{"formula": "W(110) (clean surface)", "case": "Mo atom (bonded to 5 Cl, and to 2 W of the surface) of intact adsorbed MoCl5, coverage 0.88 per nm²", "xc": "RPBE ΔSCF on r2SCAN+rVV10 geometries", "remark": "its lab check passed, but had no case like this; may be in another magnetic state; its calibration, in a metal, may not carry over; at best metastable, as a reacted form is lower; less sure for a transition metal in a compound", "Mo 3d5/2 binding energy (referenced to the Fermi level, calibrated to one measured line) [eV]": 227.91}
{"formula": "tantalum carbide", "sg": "Fm-3m, No. 225", "case": "S randomly substituted for C, 2.9 per 100 lattice sites, or 6% of the C sites", "xc": "DFT-PBEsol", "mass per unit volume [g cm⁻³]": 14.3, "ΔV/V0 vs. the defect-free crystal with equal site count (uncertainty ≥ 0.5 percentage points) [%]": 2.6}
{"formula": "an isolated pair of neutral Be and Xe atoms", "case": "lowest electronic state found, spin-unrestricted", "xc": "scalar-relativistic r2SCAN", "net number of unpaired electrons at 1.5 Å": 0.00, "net number of unpaired electrons at 1.6 Å": 2, "net number of unpaired electrons at 1.8 Å": 0.00, "net number of unpaired electrons at 2 Å": 0.00, "net number of unpaired electrons at 2.2 Å": 0.00, "net number of unpaired electrons at 2.4 Å": 0.00}
{"formula": "amorphous indium gallium zinc oxide with an atomic ratio of In:Ga:Zn = 3:1:1", "case": "Zn atom (bonded to 4 O; 2.82 Å from the defect) at interstitial H (charge +1; as a hydroxyl; nearest metals Zn at 2.5 Å, In at 2.7 Å, Zn at 2.7 Å, In at 2.8 Å and Zn at 2.8 Å)", "xc": "DFT-r2SCAN", "remark": "such values missed their lab check; a learned potential made the glass; the sign means little, as η is near 1", "⁶⁷Zn NQCC (C_Q) [MHz]": -26.9, "electric field gradient asymmetry parameter": 1}
{"formula": "Ru(0001) (clean)", "case": "band of the antisymmetric Ru-N stretch of NH bonded to N and two Ru (mixed with the skeletal bend at NH bonded to N and two Ru; one mode per cell) at the reacting site after the step N2H4 → NHNH2* + H* (N2H4 dissociates at a bond to H), 1.0 nm² cell", "xc": "rev-vdW-DF2", "remark": "such values missed their lab check in r2SCAN+rVV10; the product may have lower forms", "ν̃_harm [1/cm]": 350}
{"formula": "a-InGaZnO4 (low density, 5.53 g/cc)", "case": "Zn atom (bonded to 4 O at 1.89 to 2.03 Å), defect-free, quenched sample 8", "xc": "DFT-r2SCAN", "remark": "such values missed their lab check; a learned potential made the glass; the sign means little, as η is near 1", "⁶⁷Zn NQCC (C_Q) [MHz]": 16.7, "electric field gradient asymmetry parameter": 0.93}
{"formula": "Al(CH3CH(CH2)CH3)2 + Ti(CH3)Cl3 → Al(CH3CH(CH2)CH3)2Cl + Ti(CH3)Cl2 (all species adsorbed, γ-TiAl(110), Al termination)", "xc": "RPBE//rev-vdW-DF2", "remark": "this method puts whole depositions too far uphill; may include the slab's own magnetism", "reaction energy at infinite separation of the adsorbed species [eV]": 0.26}
{"formula": "polar orthorhombic (Pca21) ZrO2 with Ti on 6.25% of the cation sites", "case": "(001) film at 0% biaxial strain, one quasi-random Zr30Ti2O64 cell, uniform polarization reversal with the polar and spacer layers swapping roles", "xc": "HSE06 on r2SCAN+rVV10 geometries", "remark": "not checked against measurements", "energy barrier for polarization reversal [meV per formula unit]": 32.9}
{"formula": "Ga vacancy near the interface of Al2O3 on GaN(0001)", "case": "4.2 Å into the GaN from interface 2, the N face, (000-1), of GaN against Al2O3, at a site bonded to 4 N", "xc": "DFT-r2SCAN", "remark": "one site in one model; a metastable level in HSE06; the defect moves or rebonds away from this site; includes a wider rearrangement of the stack; not converged with the cell's size; a broken-symmetry spin state; the same calculation in HSE06 missed its lab check", "thermodynamic charge transition level ε(+2/+1) referenced to the GaN valence band maximum [eV]": 0.18}
{"formula": "O⁻ + RuCl4⁺ ion-pair channel of gas-phase RuOCl4 under electron impact", "xc": "B2GP-PLYP-D3(BJ)//ωB97X-D3(BJ)", "remark": "not checked against measurements", "thermochemical threshold at 0 K [eV]": 11.82}
{"formula": "gas-phase reaction NiI2 + SiH4 → NiHI + SiH3I", "xc": "transition-state theory on r2SCAN-D4//PBE0-D3(BJ)", "remark": "not checked against measurements; the saddle lies below the separated products; oxidative addition wasn't searched", "log10 of the pseudo-first-order rate constant in s⁻¹ at 100 Pa of co-reactant and 200 °C": -2.9, "log10 of the pseudo-first-order rate constant in s⁻¹ at 100 Pa of co-reactant and 300 °C": -1.4, "log10 of the pseudo-first-order rate constant in s⁻¹ at 100 Pa of co-reactant and 400 °C": -0.5}
{"formula": "perovskite SrTiO3 with 1 Sr replaced by Ba in a supercell of 4 formula units", "case": "(111) film at +2% biaxial strain, space group Pm, pseudocubic axes a ≤ b ≤ c", "xc": "DFT (LDA)", "remark": "not checked against measurements; for one orientation of the dopants; its symmetry isn't settled", "lattice parameter along the a axis [Å]": 3.918, "unit-cell edge length b [Å]": 3.919, "lattice constant c [Å]": 3.919, "V per formula unit [Å3]": 60.12, "mean metal–anion–metal bridging angle between octahedra [degrees]": 173.5, "largest deviation of α, β or γ from 90° [degrees]": 1.1}
{"formula": "antipolar o-Hf0.5Zr0.5O2 (Pbca) with 12.5% of cation sites occupied by Sc and 12.5% by Ta", "case": "stress-free, one quasi-random Hf12Zr12Sc4Ta4O64 cell", "xc": "DFT-r2SCAN", "remark": "not checked against measurements", "relative energy with respect to the ferroelectric Pca2_1 phase [meV per formula unit]": -12.7}
{"formula": "2×1-reconstructed (100) face of silicon with each row consisting of identically oriented OH–Si–Si–H dimers", "case": "band of the Hf-O stretch of O bonded to Hf and Si (mixed with the motion of the slab's own bonds; one mode per cell) at the reacting site after the step O-H* + Hf(NEtMe)4 → O-Hf(NEtMe)3* + HNEtMe, 1.2 nm² cell", "xc": "DFT-PBEsol", "remark": "the product may have lower forms", "d_avg of the bonds involved in the stretching mode [Å]": 1.959}
{"formula": "hydroxylated m-ZrO2(-111) with 4.5 × 10¹⁴ bridging OH/cm²", "case": "reaction O-H* + Ru(EtCp)2 → O-Ru(EtCp)* + EtCpH (Ru(EtCp)2 = bis(ethylcyclopentadienyl)ruthenium) at a full inhibitor layer of bis(dimethylamino)dimethylsilane (bound by SiMe2(NMe2)2 + H* → SiC4H12N* + C2H7N; 2.3 per nm²), 1.33 nm² cell, gas at 10 Pa", "xc": "transition-state theory on optB88-vdW//r2SCAN+rVV10", "remark": "not checked against measurements; from a constrained structure, not a true saddle; the final products' energy is unknown; the reference layer relaxed to a lower form; with estimated vibrations", "log10 of the net rate per site in s⁻¹ at 150 °C, for this reaction in the absence of competing ones": -74.0, "log10 of the net rate per site in s⁻¹ at 250 °C, for this reaction in the absence of competing ones": -60.2, "log10 of the net rate per site in s⁻¹ at 350 °C, for this reaction in the absence of competing ones": -50.8}
{"formula": "Si3H8* → SiH3SiH2SiH2* + H* on the Si-terminated (10-11) surface of hexagonal MoSi2", "xc": "rev-vdW-DF2", "remark": "not checked against measurements; a bond is so stretched that an adsorbate may be little more than its pieces", "reaction energy at infinite separation of the adsorbed species [eV]": -1.23}